We ran r²SCAN on BeSbAs (Pna21, #33) and found that its electronic permittivity is 11.37, its lowest optical vibration at Γ is 61 cm⁻¹, its highest vibration at Γ, with the longitudinal shift is 511 cm⁻¹ and its polar coupling factor 1/ε∞ − 1/ε0 is 0.0028.
When BePtSe2 (P42/mmc, #131) is calculated with r²SCAN, the formation energy is -0.62 eV/atom.